Calculated properties

Crystal & Symmetry & Method & Result & observed \\
\hline
CdMn₃S₄ & P-43m & r2SCAN & density 3.76 g/cm³; energy above competing phases 13 meV/atom; cohesive energy 3.85 eV/atom & - \\
Cs₂MgVCl₆ & P-3m1 & r²SCAN+rVV10 & density 3.39 g/cm³; energy above competing phases 9 meV/atom; cohesive energy 3.83 eV/atom & - \\
Tl₂Sn₂S₃ & C2/c & r²SCAN+rVV10 & density 6.44 g/cm³; energy above competing phases -9 meV/atom; cohesive energy 3.47 eV/atom & Tl2Sn2S3 (monoclinic): density = 6.54 g/cm³ \\
Ni₃Fe₃O₈ & Cm & r²SCAN+U & density 5.32 g/cm³ & - \\
Ga4As2O9 & P321 & r²SCAN+rVV10 & density 5.30 g/cm³; energy above competing phases 42 meV/atom; cohesive energy 4.75 eV/atom & - \\
NaCl-type CdTe & - & r²SCAN+rVV10 & density 7.22 g/cm³; energy above competing phases 119 meV/atom; cohesive energy 2.31 eV/atom; states at Fermi level 0.42 per eV per atom & CdTe (F-43m): density = 5.85 g/cm³ (polycrystal, hot-pressed); CdTe (zincblende, F-43m): cohesive energy = 2.08 eV per atom \\
Li3V3O8 & C2 & r2SCAN & density 3.57 g/cm³; energy above competing phases 70 meV/atom; cohesive energy 5.48 eV/atom & - \\
Sr₂PI & R-3m & r2SCAN & density 3.97 g/cm³; energy above competing phases -78 meV/atom; cohesive energy 3.74 eV/atom & - \\
Ba6Cr5SiO16 & R3 & r²SCAN+U & density 5.59 g/cm³; energy above competing phases 31 meV/atom & - \\
TbIn4Te5 & P3m1 & r²SCAN+rVV10 & density 6.24 g/cm³; states at Fermi level 0.656 per eV per atom & - \\
NaLiGa₂Te₄ & I-4 & r2SCAN & density 4.36 g/cm³; energy above competing phases 18 meV/atom; cohesive energy 2.89 eV/atom & - \\
Sn₃ICl₅ & Amm2 & optB86b-vdW & density 4.39 g/cm³; energy above competing phases 25 meV/atom & - \\
Cs₄Au₃NH₂ & Amm2 & r²SCAN+rVV10 & density 6.69 g/cm³; energy above competing phases 15 meV/atom; cohesive energy 2.76 eV/atom & - \\
ZrTaCH & P-3m1 & PBE & density 9.95 g/cm³; energy above competing phases 32 meV/atom; cohesive energy 6.82 eV/atom; states at Fermi level 0.18 per eV per atom & - \\
La₃Sn₂Si & Cmcm & r2SCAN & density 6.25 g/cm³ & - \\
BaSrBe₄As₄ & P4/mmm & r2SCAN & density 4.86 g/cm³; energy above competing phases -5 meV/atom; cohesive energy 3.81 eV/atom & - \\
Li₂AlMoO₄ & P2/c & r²SCAN+U & density 4.68 g/cm³; energy above competing phases 32 meV/atom & - \\
CoReCl6 & P312 & r²SCAN+U+rVV10 & density 4.09 g/cm³ & - \\
NaMoCl6 & P-1 & r²SCAN+U+rVV10 & density 2.80 g/cm³; energy above competing phases 32 meV/atom & - \\
BiFeO3 & P2/c & r2SCAN & density 6.40 g/cm³; cohesive energy 4.55 eV/atom & BiFeO3 (perovskite, R3c): density = 8.331 g/cm³ (from unit-cell volume) \\
L12 MnNi₃ & - & PBE & density 8.46 g/cm³; energy above competing phases -20 meV/atom; cohesive energy 4.65 eV/atom; states at Fermi level 0.87 per eV per atom & - \\
TlAlF₄ & Cmc2₁ & r2SCAN & density 5.62 g/cm³; energy above competing phases 56 meV/atom; cohesive energy 4.74 eV/atom & TlAlF4 (phase not stated): density = 6.1 g/cm³ \\
Li₂TaSbO₆ & Pnn2 & r2SCAN & density 6.18 g/cm³; energy above competing phases 37 meV/atom; cohesive energy 5.43 eV/atom & - \\
CuPdS₄ & P2/m & r²SCAN+rVV10 & density 4.89 g/cm³; energy above competing phases 27 meV/atom; cohesive energy 3.73 eV/atom; states at Fermi level 0.40 per eV per atom & - \\
Al₂TaO₅F & Pmn2₁ & r²SCAN+D4 & density 6.22 g/cm³; energy above competing phases 65 meV/atom & - \\
Rb₄LiYO₄ & I222 & r2SCAN & density 4.13 g/cm³; energy above competing phases 64 meV/atom; cohesive energy 3.90 eV/atom & - \\
BiTaO₃Se & P2₁/m & r2SCAN & density 7.54 g/cm³; energy above competing phases 89 meV/atom; cohesive energy 5.57 eV/atom & - \\
SiP₂O₇ & P6₃/m & r²SCAN+rVV10 & density 2.93 g/cm³; energy above competing phases 12 meV/atom; cohesive energy 5.73 eV/atom & SiP2O7 (AIII, monoclinic, P21/c): density = 3.046 g/cm³ (single crystal, X-ray density, X-ray diffraction) \\
MgCd₂S₃ & P-3m1 & r²SCAN+rVV10 & density 4.98 g/cm³; cohesive energy 3.33 eV/atom & - \\
Ni(CN)Cl & Immm & r2SCAN & density 2.84 g/cm³; energy above competing phases 300 meV/atom; cohesive energy 4.70 eV/atom & - \\
KNaHg₂Cl₆ & Pmc2₁ & r²SCAN+rVV10 & density 4.38 g/cm³; energy above competing phases 25 meV/atom; cohesive energy 2.53 eV/atom & - \\
YMnPO & R-3m & r2SCAN & density 4.78 g/cm³; cohesive energy 5.56 eV/atom & - \\